DFT (r2SCAN) run on Zn₂CuNi (Pmmm) finished: near-Fermi-level density of states (DOS, window half-width ≈ 0.2 eV) = 0.381 states/eV per atom
DFT (PBEsol) run on Heusler SnFe₂Ti (110) (Fm3̄m), 4.2 Å thin film (remark: doubtful) finished: near-Fermi-level density of states (DOS, window half-width ≈ 0.2 eV) = 1.274 states/eV per atom, spin polarization near the Fermi level = -45.80 %, largest atomic spin magnetic moment = 1.401 μ_B
DFT (r2SCAN) run on MoWNb (010) (Fmm2), 6.8 Å thin film finished: near-Fermi-level density of states (DOS, window half-width ≈ 0.2 eV) = 1.000 states/eV per atom
DFT (PBE) run on tetragonal WSi2 (I4/mmm) (remark: doubtful) finished: near-Fermi-level density of states (DOS, window half-width ≈ 0.2 eV) = 0.090 states/eV per atom
DFT-LDA run on WTiCN (112̄0) (P3m1), 8.6 Å thin film finished: near-Fermi-level density of states (DOS, window half-width ≈ 0.2 eV) = 0.670 states/eV per atom
rev-vdW-DF2 run on TiHfC₂ (110) (P4/mmm), 11.2 Å thin film finished: near-Fermi-level density of states (DOS, window half-width ≈ 0.2 eV) = 0.193 states/eV per atom
DFT (r2SCAN) run on NiAl5 (P2/m), (001) surface, 19.4 Å film (remark: doubtful: the cells may differ in a second way, such as a distortion that only some of them made, so their differences needn't come from the stated change) finished: near-Fermi-level density of states (DOS, window half-width ≈ 0.2 eV) = 0.375 states/eV per atom
DFT (PBEsol) run on NiRuSi₄ (R3̄m) finished: near-Fermi-level density of states (DOS, window half-width ≈ 0.2 eV) = 0.348 states/eV per atom